DFT results

When MoCu3Co2 in No. 187 is calculated with MACE-MPA-0 (machine-learned potential), the formation energy is 0.26 eV/atom. When WGe in P4/nmm is calculated with r²SCAN-L, the formation energy is 0.16 eV/atom.